Calculated properties

Within DFT-HSE06, substitutional Cr on the Si site in sinoite (Si₂N₂O) (charge -2, spin 2, about C1 symmetry, nucleus: Cr with 1 O at 1.90 Å and 3 N at 1.97 to 2.10 Å, part of the defect and with the most spin) (remark: not checked against measurements; the sign means little, as η is near 1) is found to have a nuclear quadrupole coupling e²qQ/h of ⁵³Cr of 16.3 MHz and an EFG asymmetry (Vxx − Vyy)/Vzz of 0.93.

Within r²SCAN on HSE06 geometries, a complex of an In substitutional and the Cr interstitial in Si-I (charge 0, spin 5/2, about C3v symmetry, nucleus: Cr with 9 Si at 2.50 to 2.81 Å and 1 In at 2.64 Å, part of the defect and with the most spin) (remark: not checked against measurements) is found to have a nuclear quadrupole coupling e²qQ/h of ⁵³Cr of 1.69 MHz.

Within DFT-HSE06, a Cr substitutional in C (Fd-3m, cubic) (charge 0, spin 1, about Td symmetry, nucleus: Cr with 12 C at 1.78 to 2.57 Å, part of the defect and with the most spin) (remark: not checked against measurements) is found to have a nuclear quadrupole coupling e²qQ/h of ⁵³Cr of 0.00 MHz.

Within DD-PBE0 on HSE06 geometries, substitutional Cr on the Ti site in tetragonal TiSrO₃ (charge +1, spin 1/2, about C1 symmetry, nucleus: Cr with 6 O at 1.75 to 2.11 Å, part of the defect and with the most spin) (remark: not checked against measurements; some of the distortion may be the host's own) is found to have a nuclear quadrupole coupling e²qQ/h of ⁵³Cr of -3.63 MHz.

Within DD-PBE0 on HSE06 geometries, substitutional Cr on the Si site in 3C-SiC (3C polytype, charge 0, spin 1, about Td symmetry, nucleus: Cr with 4 C at 1.95 Å, part of the defect and with the most spin) (remark: not checked against measurements) is found to have a nuclear quadrupole coupling e²qQ/h of ⁵³Cr of 0.00 MHz.